First-principles data

Crystal  Case  Functional  Remark  Result
reaction Rh(Cp)* → Rh(cyclo[CCHCHCHCH])* + H* on Al/Rh-terminated RhAl(110) precovered with 3.0 Cl per nm²  periodic surface cell of 1.01 square nanometres  optB88-vdW//rev-vdW-DF2  this method puts whole depositions too far uphill  reaction energy relative to isolated adsorbed species, without coadsorbate interactions 0.49 eV
the reaction Al(dmap)Cl* → AlCl* + dmap* on Al/Cu-terminated θ-CuAl2(101)  dmap: 1-dimethylamino-2-propoxide  r2SCAN+rVV10//rev-vdW-DF2  this method puts whole depositions too far uphill  reaction energy relative to isolated adsorbed species, without coadsorbate interactions 0.82 eV
reaction HfCpNCl* → HfCpN* + Cl* on Hf/N-terminated HfN(100)  -  r2SCAN+rVV10//rev-vdW-DF2  this method puts whole depositions too far uphill  reaction energy relative to isolated adsorbed species, without coadsorbate interactions 0.28 eV
adsorbate-free GaP(110)  etch step (*Cl)(*PCl)GaCl2 → the surface without it + GaCl3(g) (GaCl3 leaving; once the site has reacted with 3 Cl2), in-plane supercell area: 1.25 nm2  r2SCAN+rVV10  not checked against measurements  E_rxn to the isolated products 1.26 eV
Si52N56H16 supercell representing Si-rich amorphous SiN:H with 13 at% H  reaction Si-H + HBr → Si-Br + H2 of one molecule with one Si-H bond, H bound to 1 Si is displaced from Si with 1 H and 3 N ligands, at a single representative 1.48 Å bond  PBE0-D3(BJ) on r2SCAN+rVV10 geometries  the same calculation in r2SCAN+rVV10 missed its lab check on reaction energies; the glass is a bond-switching model; the molecule splits at another bond first  ΔE_rxn (vs. free molecule + empty glass, by-product removed to the gas phase, negative = favourable) -0.92 eV
fragmentation of surface-bound AlH(CH3)2 into surface-bound AlH(CH3) and CH3 on aluminum-terminated Al3Ti(110) with 17.1 predeposited aluminum atoms per square nanometer  periodic surface cell of 1.4 square nanometres  optB88-vdW//rev-vdW-DF2  this method puts whole depositions too far uphill  reaction energy relative to isolated adsorbed species, without coadsorbate interactions 0.25 eV
SiHSi(a) → SiH(a) + Si(a) on the Rh(100) facet  -  rev-vdW-DF2  not checked against measurements; an adsorbate has partly split  reaction energy relative to isolated adsorbed species, without coadsorbate interactions -0.15 eV
clean AlN(10-10)  reaction SiH2Cl2(g) → SiH2Cl* + Cl* (dissociative adsorption; SiH2Cl goes to the N atom and Cl to the Al atom) at two bonded surface atoms (bare Al and bare N), 1.23 nm² cell  rev-vdW-DF2//r2SCAN+rVV10  not checked against measurements; the path is probably at a poor site  product energy relative to the isolated reactants -3.34 eV
the reaction IrCp(CO)2* + H* → Ir(CO)2* + CpH* on Ir(100)  -  optB88-vdW//rev-vdW-DF2  this method puts whole depositions too far uphill; an adsorbate's ring lies on the surface, and has nearly left its metal  reaction energy relative to isolated adsorbed species, without coadsorbate interactions -0.05 eV
the reaction CCHC* → CHC* + C* on Si-terminated HfSi(210) (axes b < c < a)  -  RPBE//rev-vdW-DF2  not checked against measurements; the surface itself rearranges  reaction energy relative to isolated adsorbed species, without coadsorbate interactions 1.03 eV
surface reaction N2(ad) → 2 N(ad) on Ru(10-15) with coadsorbed NH (8.9 nm⁻²)  periodic surface cell of 1.35 square nanometres  r2SCAN+rVV10//rev-vdW-DF2  not checked against measurements; the layer rearranges into a higher form than its reference, and a lower one may exist  reaction energy relative to isolated adsorbed species, without coadsorbate interactions -0.21 eV
the reaction Ni(tmeda)Cl2* + Al* → Ni(tmeda)Cl* + AlCl* on Ni(111)  tmeda: tetramethylethylenediamine  r2SCAN+rVV10//rev-vdW-DF2  this method puts whole depositions too far uphill  reaction energy relative to isolated adsorbed species, without coadsorbate interactions -1.54 eV
I elimination from adsorbed SiH2I2 to adsorbed SiH2I on Si-terminated RhSi(011) (MnP-type, lattice axes b < a < c) carrying 8.8 Cl/nm²  periodic surface cell of 1.58 square nanometres  rev-vdW-DF2  not checked against measurements  reaction energy relative to isolated adsorbed species, without coadsorbate interactions -0.95 eV
CH3OH_ad → CH3_ad + OH_ad on ZrSi2(021) (Si-term., c < a < b)  -  optB88-vdW//rev-vdW-DF2  not checked against measurements  reaction energy relative to isolated adsorbed species, without coadsorbate interactions -2.22 eV
elementary step CH3CHCHC* → CH3CCHC* + H* at the Co/Si-terminated (110) surface of CoSi2  -  optB88-vdW//rev-vdW-DF2  not checked against measurements  reaction energy relative to isolated adsorbed species, without coadsorbate interactions 0.06 eV
isomerization of cyclic CCHCHCHCHCH(ads) to CHCHCHCHCHC(ads) over Al/Ru-terminated RuAl (110)  -  rev-vdW-DF2  not checked against measurements  reaction energy relative to isolated adsorbed species, without coadsorbate interactions -0.06 eV